Calculated properties

1. S<sub>2</sub>SbSc<sub>4</sub> in P2<sub>1</sub>/m, Se replacing S (SeS), 1/8 substitution: GGA-PBEsol DOS within ~0.4 eV of E<sub>F</sub> 0.595 states/eV per atom
2. GaRh<sub>3</sub>, (111)-cut slab, thickness ~13 Å, Pt replacing the outermost Ga atoms: GGA-PBEsol DOS within ~0.2 eV of E<sub>F</sub> 1.211 states/eV per atom
3. C<sub>3</sub>PbSi<sub>2</sub> in P3m1: GGA-PBEsol reflectance at 589 nm 30.30 %, index of refraction at 589 nm 3.432, optical constant k at λ = 589 nm 0.227, index of refraction at 193 nm 2.552, optical constant k at λ = 193 nm 2.839
4. Rh2CuAl in Fm-3m: r²SCAN DOS within ~0.2 eV of E<sub>F</sub> 0.903 states/eV per atom, average Fermi velocity 3.824 10⁵ m/s
5. HfZnZr<sub>4</sub> in P4/mmm: GGA-PBEsol (remark: without LO-TO splitting) highest-frequency Γ mode without LO–TO splitting 187 cm⁻¹
6. SbSeCl in P3m1: rVV10 volume per atom 28.6 Å³ per atom
7. (001) Cr<sub>5</sub>MnTa<sub>6</sub> surface in Immm, slab thickness = 19.4 Å: HSE theoretical bandgap 0.00 eV
8. CoFeGaHf in F-43m: GGA-PBEsol DOS within ~0.4 eV of E<sub>F</sub> 0.471 states/eV per atom
9. monoclinic O<sub>4</sub>SiSr<sub>2</sub>, K replacing Sr (KSr) (8-fold site), 1/8 substitution: PBEsol+D3(BJ) (remark: doubtful: it includes the strain energy of another functional's geometry) energy of substitution 5.08 eV
10. IrGeP in Pmn21: CAM-B3LYP (remark: doubtful) theoretical widest band gap in the vicinity of the Fermi level 2.919 eV, theoretical HOMO-LUMO energy gap ΔE<sub>HL</sub> 2.919 eV
11. CsCl-type AlIr, Zr replacing Ir (ZrIr), 1/16 substitution: GGA-PBEsol DOS within ~0.4 eV of E<sub>F</sub> 0.443 states/eV per atom
12. K2ScRuO6 in Fm-3m: r²SCAN unit cell dimension a 7.952 angstrom